First-principles data

ordered Hf0.5Zr0.5O2 in Pc, F dopant on an O site next to an interstitial H atom (F_O–H_i), 1Hf+2Zr-coordinated O site (mean 2.11 Å), net spin polarization 1 μB in the +1 charge state and 0 μB in the 0 charge state, +1 state taken in its metastable configuration by DD-r²SCAN (remark: one charge is never the lowest (negative U); the host also self-traps holes; such values missed their lab check) => E_em^vert (h⁺ capture, initial q = 0) 0.65 eV, vertical excitation energy from the VBM to the defect level, initial charge state +1 4.33 eV
a-In–Ga–Zn–O with cation ratio In:Ga:Zn = 5:1:6, Zn atom (with a share of the trapped electrons; neighbours O at 1.95, 1.97 and 2.12 Å; nearest metal Zn at 2.60 Å; 1.74 Å from the defect) at an O vacancy (charge 0; the missing O was bonded to 4 Zn; nearest metals Zn at 1.5 Å, Zn at 1.6 Å, Zn at 1.7 Å, Zn at 2.9 Å and Zn at 3.2 Å) by r²SCAN (remark: a learned potential made the glass) => Δn_s in the atomic sphere relative to the same atom without the defect 0.06